formula	space group	theory	stabilization energy due to electron self-trapping [eV]	electron polaron level depth (E_CBM − ε_pol) [eV]	Mo-site electron polaron level below the conduction band edge [eV]
MgMoO4·H2O	No. 15	r2SCAN	1.00	2.27	2.27